Simulation summary

crystal & symmetry & system & method & remark & result & lab value \\
\hline
Mn$_{3}$Pd$_{5}$ & P4/mmm & FM spin arrangement & r2SCAN & - & mean density of states in a window of roughly ±0.4 eV centred on E$_{F}$ 0.366 states/eV per atom; spin polarization around the Fermi energy -21.68 %; max. atomic spin moment m$_{s}$ 4.136 μ_B & Mn3Pd5 (orthorhombic, Cmmm): ordered moment = 4.2 μB (powder, for Mn, one of two inequivalent Mn sites, neutron diffraction) \\
barium iron tantalate (Ba$_{2}$FeTaO$_{6}$) & P4/mmm & -0.8% biaxial strain parallel to (001) & LDA & not the ground state & mean density of states in a window of roughly ±0.2 eV centred on E$_{F}$ 0.241 states/eV per atom; spin polarization around the Fermi energy -50.75 %; max. atomic spin moment m$_{s}$ 3.228 μ_B & - \\
Zr$_{3}$Se$_{2}$Te$_{4}$ & P-3m1 & - & HSE06+D3(BJ) & - & minimum optical phonon frequency ω$_{min}$ at the Γ point (imaginary modes negative) 29.63 cm⁻¹ & - \\
Cs$_{5}$CuAs$_{2}$ & R-3m & - & GAM & doubtful: the gap is so narrow that the bands may be crossed or inverted & computed bandgap energy 0.11 eV & - \\
Mn$_{4}$Ga & I4/m & - & N12 & - & mean density of states in a window of roughly ±0.2 eV centred on E$_{F}$ 1.458 states/eV per atom & - \\
BaSrZr$_{2}$O$_{6}$ & Imm2 & -1% [100] uniaxial strain & AM05 & doubtful & direction-averaged hole mass m$_{h}$ (harmonic mean) 2.368 mₑ & - \\
CrV2Te4 & Cm & - & BEEF-vdW & - & computed bandgap energy 0.00 eV & - \\
LaMnPtGe$_{2}$ & I-4m2 & - & PBEsol & - & average volume per atom 18.7 Å³ per atom & - \\
Pd3PtCu4 & P4/mmm & P4/mmm order with 33% unlike pairs & OFR2 & - & computed bandgap energy 0.00 eV & - \\
Co$_{3}$Pt$_{2}$Ni$_{3}$ & R-3m & - & PBEsol & - & magnetization M 0.99 Bohr magnetons per atom & - \\
Mg$_{4}$PbSiO$_{8}$ & P3m1 & - & PBEsol & - & computed minimum vertical band gap 2.006 eV & - \\
Fe$_{6}$PtPdNi$_{2}$ & P4mm & -4.5% biaxial strain parallel to (001) & HSE06 & - & computed bandgap energy 0.00 eV & - \\
BaTaAs2 & P63/mmc & - & SevenNet-l3i5 (machine-learned potential) & - & B$_{0}$ 66 GPa & - \\
TiMoS$_{4}$ & P-6m2 & - & r2SCAN & - & computed bandgap energy 0.00 eV & - \\
CoPt$_{3}$Mn$_{4}$ & C2/m & - & HSEsol & not the ground state & mean density of states in a window of roughly ±0.2 eV centred on E$_{F}$ 0.388 states/eV per atom; spin polarization around the Fermi energy -36.37 %; max. atomic spin moment m$_{s}$ 4.179 μ_B & - \\
CsLaSn2O6 & P4/mmm & -1.5% uniaxial strain along [001] & PBE0@PBE & - & computed bandgap energy 3.46 eV & - \\
AuO & P2$_{1}$/c & - & HSE06 & - & computed bandgap energy 0.93 eV & - \\
Fe$_{3}$Pt$_{2}$Pd$_{5}$ & P4/mmm & - & EAM (force field) & - & average volume per atom 13.8 Å³ per atom & - \\
cubic antiperovskite Na$_{3}$SeH & - & - & PBEsol & - & direction-averaged hole mass m$_{h}$ (harmonic mean) 1.089 mₑ & - \\
V$_{2}$Sn$_{2}$S$_{3}$Se$_{5}$ & P3m1 & spin-paired calculation & LDA & doubtful: it includes the strain energy of another functional's geometry & ΔE with respect to the FM-initialized state 53.37 meV per V atom & - \\
zircon gadolinium vanadate & - & -1.6% [001] uniaxial strain & r2SCAN & - & magnetization M 1.17 Bohr magnetons per atom & - \\
CaGa4O7 & C2/c & +2.4% uniaxial strain along [100] & r²SCAN50 & - & computed minimum vertical band gap 7.853 eV & - \\
Gd$_{2}$CN$_{2}$O$_{2}$ & P-3m1 & biaxially strained by +1.5% in the (0001) plane, cell otherwise fixed & PBEsol & - & mean nearest-neighbour distance 1.834 Å; shortest C–neighbor distance in the first coordination shell 1.236 Å; longest C–neighbour distance in the first coordination sphere 1.236 Å & - \\
Bi$_{2}$Sn$_{3}$Sb$_{6}$ & R3m & under an applied pressure of 2 GPa & r2SCAN & - & volumetric change -4.354 % & - \\